Calculated properties

Compound	System	Functional	Remark	Result
gas-phase oxygen atom transfer reaction Ir(CH₂CHCH₂)(CO)₂ + N₂O → IrO(CH₂CHCH₂)(CO)₂ + N₂	-	ωB97M-V//ωB97X-D3(BJ)	this method missed its lab check on transition metals' reaction enthalpies	reaction enthalpy at 298 K -45.3 kJ/mol; Gibbs energy of reaction at 100 °C and 1 bar -51.2 kJ/mol; Gibbs energy of reaction at 200 °C and 1 bar -52.6 kJ/mol; Gibbs energy of reaction at 300 °C and 1 bar -54.0 kJ/mol; Gibbs energy of reaction at 400 °C and 1 bar -55.4 kJ/mol
gas-phase protolysis NiH(tmeda)Cl + H2 → NiH2(tmeda) + HCl	tmeda: tetramethylethylenediamine	PBE0-D3(BJ)//ωB97X-D3(BJ)	the same calculation in ωB97M-V missed its lab check on transition metals' reaction enthalpies; a ground state's spin is unsure	reaction enthalpy at 298 K 139.3 kJ/mol
gas-phase reaction IrCl₃ + N₂H₄ → Ir(NH₂NH)Cl₂ + HCl	-	ωB97M-V//ωB97X-D3(BJ)	this method missed its lab check on transition metals' reaction enthalpies; strong spin-orbit coupling is left out	reaction enthalpy at 298 K -84.8 kJ/mol; Gibbs energy of reaction at 100 °C and 1 bar -70.8 kJ/mol; Gibbs energy of reaction at 200 °C and 1 bar -67.2 kJ/mol; Gibbs energy of reaction at 300 °C and 1 bar -63.7 kJ/mol; Gibbs energy of reaction at 400 °C and 1 bar -60.4 kJ/mol
the gas-phase protolysis NbI5 + CH3CH(CH3)OH → Nb(CH3CH(CH3)O)I4 + HI	-	ωB97M-V//ωB97X-D3(BJ)	this method missed its lab check on transition metals' reaction enthalpies	reaction enthalpy at 298 K -68.4 kJ/mol; Gibbs energy of reaction at 100 °C and 1 bar -58.3 kJ/mol; Gibbs energy of reaction at 200 °C and 1 bar -55.2 kJ/mol; Gibbs energy of reaction at 300 °C and 1 bar -52.1 kJ/mol; Gibbs energy of reaction at 400 °C and 1 bar -49.0 kJ/mol